Calculated properties

Cr2YSr3O8 (P1, no. 1) by r²SCAN+U and HSE06 → frequency of the strongest IR mode 606 cm^-1, integrated IR intensity (strongest peak) 2130 km/mol, sum of IR intensities 15259 km/mol, frequency of the highest polar LO mode 797 cm^-1
SrCu3Sn4O12 (Im-3) by r²SCAN and HSE06 → frequency of the strongest IR mode 487 cm^-1, integrated IR intensity (strongest peak) 4743 km/mol, sum of IR intensities 13336 km/mol, frequency of the highest polar LO mode 712 cm^-1
skippenite (Bi2TeSe2) (R-3m, no. 166) by r²SCAN+rVV10 and r²SCAN → frequency of the strongest IR mode 65 cm^-1, integrated IR intensity (strongest peak) 1927 km/mol, sum of IR intensities 2644 km/mol, frequency of the highest polar LO mode 166 cm^-1
cobalt hexafluorozirconate (CoZrF6) (R-3m, no. 166) by r²SCAN+U and HSE06 → frequency of the strongest IR mode 514 cm^-1, integrated IR intensity (strongest peak) 1609 km/mol, sum of IR intensities 3053 km/mol, frequency of the highest polar LO mode 655 cm^-1
C10H10LiNO3 (C2) by r²SCAN+rVV10 and r²SCAN → frequency of the strongest IR mode 1636 cm^-1, integrated IR intensity (strongest peak) 479 km/mol, sum of IR intensities 6386 km/mol, frequency of the highest polar LO mode 3192 cm^-1
Ca2Al2SiO7 (P-421m) by r²SCAN → frequency of the strongest IR mode 928 cm^-1, integrated IR intensity (strongest peak) 1768 km/mol, sum of IR intensities 7690 km/mol, frequency of the highest polar LO mode 1014 cm^-1
WNa6P4 (P63mc, no. 186) by r²SCAN → frequency of the strongest IR mode 399 cm^-1, integrated IR intensity (strongest peak) 902 km/mol, sum of IR intensities 3019 km/mol, frequency of the highest polar LO mode 434 cm^-1
ZnMg2Se2S (Cmc21, no. 36) by r²SCAN → frequency of the strongest IR mode 264 cm^-1, integrated IR intensity (strongest peak) 385 km/mol, sum of IR intensities 1742 km/mol, frequency of the highest polar LO mode 377 cm^-1